BaAl2Se4 (space group Cccm), on the lattice of BaAl2S4 | GGA-PBEsol | computed VBM–CBM gap: 2.7 eV
ordered In0.25Al0.75Sb (space group #160), on the lattice of GaAl3Sb4 | r²SCAN | computed VBM–CBM gap: 1.1 eV
Ba3CaSe4 (space group P4/mmm), -1.5% uniaxial strain along [110] | HSE06 | computed VBM–CBM gap: 2.7 eV
Na2SiSeO6 (space group R3), +1.5% biaxial strain in the (11-20) plane | r²SCAN0 | computed VBM–CBM gap: 6.4 eV
ordered Sr0.25Ca0.75O (space group #221), +1% biaxial strain in the (001) plane | HSE06 | computed VBM–CBM gap: 4.9 eV
TiGeO4 (space group #65), +1.5% uniaxial strain along [001], other dimensions held | DSH | computed VBM–CBM gap: 3.6 eV
boron nitride (BN) (space group #216) | mBEEF | computed VBM–CBM gap: 5.1 eV [measured: band gap 6.3 eV (zincblende, single crystal, indirect, band edge emission)]
LiBSiO4 (space group #82) | PBEsol+D3(BJ) | computed VBM–CBM gap: 6.5 eV
Cu3Se2 (space group #155) | HSE06 | computed VBM–CBM gap: 0.0 eV
alpha-cadmium sulphate (space group #31), at 8 GPa | M06-SX | computed VBM–CBM gap: 6.3 eV
LaLuNb2O8 (space group #8), -1% biaxial strain in the (001) plane | vdW-DF-cx | computed VBM–CBM gap: 3.0 eV
MoRh2Zn (space group #123) | HSE06 | computed VBM–CBM gap: 0.0 eV
Pd4AuSn (space group #12), -0.75% uniaxial strain along [001] | r²SCAN+SOC | computed VBM–CBM gap: 0.0 eV
thallium indium ditelluride (TlInTe2) (space group #119) | TPSSh | computed VBM–CBM gap: 0.9 eV [measured: TlInTe2 (I4/mcm): band gap 0.86 eV (indirect)]
Ba2SrNa (space group #47) | r²SCAN | computed VBM–CBM gap: 0.0 eV
Ag2ZnSe4 (space group #88), on the lattice of Ag2CdSe4 | HSE12 | computed VBM–CBM gap: 0.0 eV